[r2SCAN] Cd5ZnS5Te [P3m1], neutral Cd vacancy (site 5 of 5), 36-atom cell (remark: doubtful): total magnetic moment per cell = 0.125 μB, highest spin magnetic moment among all atomic sites = 0.026 μB
[r2SCAN] RhTi2 [I4/mmm, #139], manganese-on-titanium substitution (MnTi), 1 in every 18 substituted (remark: doubtful): total magnetic moment per cell = 2.569 μB